First-principles data

Formula & Space group & System & Functional & Remark & Result & measured \\
\hline
InFe2GaO6 (indium iron gallium oxide) & P-3m1 & spins ferromagnetic & LDA & - & net spin moment 0.49 μB per atom & - \\
Li3P & P6/mmm & - & PBEsol & - & conduction-band effective mass 0.38 mₑ & - \\
KNbSe2 (potassium niobium selenide) & P63/mmc & -3% biaxial strain in the (0001) plane, other dimensions held & PBE & - & lowest ω_opt(Γ) (< 0 if imaginary) 40.49 cm^-1 & - \\
Zn2SSe & P-4m2 & +2.25% biaxial strain in the (001) plane, other dimensions held & HSE06@PBE & - & calculated smallest direct gap 2.498 eV & - \\
GaAl6As7 & R3m & - & r2SCAN & - & conduction-band effective mass 0.12 mₑ & - \\
Al3As2Sb & Imm2 & +1.6% uniaxial strain along [100] & PBEsol & - & strain energy per atom 1.784 meV/atom; uniaxial stress (+ tensile, − compressive) 1.450 GPa & - \\
Si2GeSn & P-6m2 & +1.2% biaxial strain in the (0001) plane & PBEsol & - & unit-cell edge length a 4.102 Å; c-axis lattice parameter 13.38 Å; density 4.215 g/cc; mean NN distance 2.466 Å; shortest bond length from Si to its first coordination sphere 2.383 Å; maximum distance from Si to its first-shell neighbors 2.592 Å & - \\
Zr2NbMoC4 (zirconium niobium molybdenum carbide) & R3m & - & optB88-vdW & - & E_form -0.67 eV/atom & - \\
BaPbSn2O6 & Pmm2 & - & PBE & - & atomic volume 14.4 Å^3/atom & - \\
Re2S3Se & Cm & - & PBE+D3(BJ) & - & E_form -0.42 eV/atom & - \\
Na2CrGeO5 & P21212 & - & PBE+U & - & net spin moment 0.22 μB per atom & - \\
YSc2AlN4 (yttrium scandium aluminum nitride) & I4/mmm & - & PET-OMAD-S (machine-learned potential) & - & incompressibility 195 GPa & - \\
cubic germanium(II) selenide & - & - & r2SCAN+rVV10 & - & E_form -0.17 eV/atom & GeSe (Pnma): formation enthalpy = -50.3 kJ/mol (298.15 K, fluorine combustion calorimetry) \\
Pb2CGe & R3m & - & PBEsol & - & E_form 1.03 eV/atom & - \\
Cs2AgSbBr6 & P4/mmm & at 6 GPa & PBEsol & - & electronic density of states near the Fermi level (within about 0.2 eV) 0.127 states/eV per atom & - \\
NbTi2Mo3N6 (niobium titanium molybdenum nitride) & P3m1 & - & PBE & - & atomic volume 10.1 Å^3/atom & - \\
ZrWC & P3m1 & -1.5% biaxial strain in the (11-20) plane & CHGNet 0.3.0 (machine-learned potential) & - & atomic volume 14.3 Å^3/atom & - \\
Mg2AsCl & P3m1 & - & r2SCAN+D3(BJ) & without LO-TO splitting & top zone-centre optical mode 353 cm^-1 & - \\
vacancy-ordered double perovskite cesium hexabromostannate(IV) & Fm-3m & - & PBEsol & - & density 4.547 g/cc; mean NN distance 2.890 Å; unit-cell edge length a 10.81 Å; average Cs-site bond length (12 nearest neighbors) 3.822 Å & a = 10.79 Å (J1_1 (K2PtCl6 type), diffraction) \\
OsMnCoSi (osmium manganese cobalt silicide) & F-43m & - & PBEsol & - & electronic density of states near the Fermi level (within about 0.2 eV) 0.584 states/eV per atom; Fermi-surface average of vF 2.007 10⁵ m/s; spin polarization near the Fermi level 98.30 %; G_VRH 106.9 GPa; modulus of elasticity (Hill average) 283.6 GPa; C11 364.8 GPa & - \\
LiSc2Ga2 intermetallic & P4/mbm & +2.4% biaxial strain in the (100) plane, other dimensions held & PET-OMat-S (machine-learned potential) & - & strain energy per atom 9.286 meV/atom; direction-averaged in-plane stress σip (positive for tension) 2.969 GPa & - \\
Ca2HfSnO6 (calcium hafnium tin oxide) & Pmm2 & - & PBEsol & - & density 5.852 g/cc; mean NN distance 2.072 Å; unit-cell edge length a 4.049 Å; b 5.664 Å; c-axis lattice parameter 5.856 Å; average Ca-site bond length (first coordination sphere) 2.489 Å & - \\
TiTaWCo9 & P4mm & - & SevenNet-0 (machine-learned potential) & - & C44 92.56 GPa; νH 0.366; longitudinal sound velocity vl (polycrystalline) 5.139 km s⁻¹; isotropic aggregate VS 2.363 km s⁻¹; Debye temperature from elastic wave velocities 348.4 K & - \\
Cu2GaInO4 & P-3m1 & - & PBEsol & without LO-TO splitting & top zone-centre optical mode 724 cm^-1 & - \\